Calculated properties

| formula | symmetry | system | experimental value | theory | remark | result |
|---|---|---|---|---|---|---|
| tetragonal BaInAlTe4 | P4/nbm | - | - | PBEsol | - | lowest optical phonon frequency at Γ (imaginary shown as negative) 27.83 cm^-1 |
| tetragonal Sc2InAlN4(110) surface | P4mm | 11.1 Å thick layer | - | MS-PBEl | doubtful: it includes the strain energy of another functional's geometry | surface energy per unit area 0.79 J m⁻² |
| monoclinic ScSi (scandium monosilicide) | P21/m | - | ScSi (CrB type, Cmcm): density = 3.36 g/cm³ | r2SCAN | - | unit-cell edge length a 3.997 Å; length of lattice vector b 3.667 Å; c-axis length 5.338 Å; density ρ 3.344 g/cm³; average distance from each atom to its closest neighbor 2.602 Å; mean separation ⟨d⟩ between silicon and its 2 closest neighbors 2.431 Å |
| LaAl3Ge2 | P63/mmc | Zn substituting for Al (7-fold site), 1 in 18 | - | rev-vdW-DF2 | - | N(E) within ~0.4 eV of EF 0.423 states/eV per atom |
| rhombohedral ScInO3 | R3 | neutral O vacancy (site 1 of 2), 40 atoms per supercell | - | HSE06 | - | average displacement of first-nearest-neighbor atoms away from the defect site -0.061 Å; maximum atomic displacement in the host lattice 0.560 Å |
| tetragonal Be12Au | I4/mmm | Ag substituting for Au, 1 of 4 replaced | - | PBEsol | - | N(E) within ~0.4 eV of EF 0.240 states/eV per atom |
| hexagonal Ru6Ge2Si | P-62m | - | - | optPBE-vdW | - | formation energy -0.02 eV atom⁻¹ |
| cubic Zr2C | Fd-3m | (001) surface, 9.3 Å film | - | PBEsol | - | surface energy per unit area 1.94 J m⁻² |
| Zr2TaSe6 | - | neutral Ta-on-Zr antisite in a sheet, 36-atom cell | - | r2SCAN+SOC | - | E_vac − EF 5.10 eV |
| orthorhombic Mg3CrN4 | Pmn21 | O substituting for N (site 2 of 3), 1 of 16 replaced | - | PBEsol | - | M_tot per cell 1 μ_B; maximum site-projected spin moment 0.655 μ_B |
| AgBr (silver bromide) | - | slab cut parallel to the (110) plane, ~14 Å thick, outermost Ag replaced by Rb | - | HSEsol | - | ionization energy 2.83 eV |
| trigonal TaSn2S4Se2 | P-3m1 | Ga substituting for Sn, 1 of 8 replaced | - | r2SCAN+D3(BJ) | - | substitutional energy 0.20 eV |